Computed values

HSE06 gives an O vacancy near the interface of GeO2 on Ge(001) (3.5 Å into the amorphous GeO2 from interface 2, at a site bonded to 2 Ge) (remark: one site in one model) a total spin magnetic moment (q = -1) of 1 Bohr magnetons, a smallest Ge-Ge interatomic distance across the vacant site (charge state -1) of 3.25 Å and a largest Hirshfeld atomic magnetic moment, on Ge, in charge state -1 of 0.30 Bohr magnetons.
r2SCAN gives an excess La atom in a SiC:H dielectric with 42% H (charge +1, mean over cells) (remark: the glass is a bond-switching model) a net spin moment at the transition state of migration of 0 Bohr magnetons, a distance from La to its nearest atom at the transition state of migration of 2.12 Å and a strain energy of the glass at the transition state of migration of 5.63 eV.
HSE06 predicts that V_O with added N near the a-SiO2/a-InGaZnO4 interface (6.4 Å into the amorphous InGaZnO4 from interface 1) (remark: one site in one model) has a total spin magnetic moment (q = 0) of 1 Bohr magnetons, a shortest interatomic distance from the N atom to a bonded neighbour, Ga, charge state 0 of 1.899 Å, an intrinsic atomic orbital (IAO) partial charge of N in charge state 0 of -0.83 e and a largest Hirshfeld atomic magnetic moment, on N, in charge state 0 of 0.79 Bohr magnetons.
HSE06 predicts that substitutional N on an O site with added H near the amorphous HfO2/amorphous InGaZn4O7 interface (0.5 Å into the amorphous InGaZn4O7 from interface 1) (remark: one site in one model; the passivant doesn't stay bonded at the defect; its depth differs with its charge) has a total spin magnetic moment (q = +2) of 0.00 Bohr magnetons.